Calculated properties

hydroxylated (-111) surface of monoclinic HfO2, with 2.3 terminal and 2.3 bridging OH per nm², after 4.6 OH per nm² have been exchanged for F, one impact of a neutral 25 eV Ar atom, incident along the normal, aimed at a point 0.1 Å from the highest Hf atom, on a line that passes 1.88 Å from F 0.6 Å above the top and 0.10 Å from Hf 0.4 Å below the top, slab at 0 K | r2SCAN molecular dynamics (remark: the total energy wasn't well conserved; one trajectory, not a mean) | greatest recoil energy of any of the slab's O atoms: 1.59 eV | greatest recoil energy of any of the slab's Hf atoms: 11.71 eV | greatest recoil energy of any of the slab's F atoms: 0.71 eV
a-SiO2 bearing 4.1 Si–CH3 groups per nm², one impact of a neutral 35 eV Ar atom, incident along the normal, aimed at a point 0.1 Å from the middle of the widest gap between the top atoms, on a line that passes 1.83 Å from O 1.7 Å below the top and 1.53 Å from O 2.5 Å below the top, slab at 0 K | r2SCAN molecular dynamics (remark: the total energy wasn't well conserved; one trajectory, not a mean; a learned potential made the glass) | greatest recoil energy of any of the slab's O atoms: 10.00 eV | greatest recoil energy of any of the slab's Si atoms: 2.07 eV | greatest recoil energy of any of the slab's C atoms: 0.44 eV | greatest recoil energy of any of the slab's H atoms: 0.34 eV